When NaRe2O2F6 in C2/m is calculated with r2SCAN, the reflectance at a wavelength of 450 nm is 40 %, the reflectance at a wavelength of 550 nm is 38 %, the reflectance at a wavelength of 633 nm is 34 % and the reflectance at a wavelength of 650 nm is 48 %.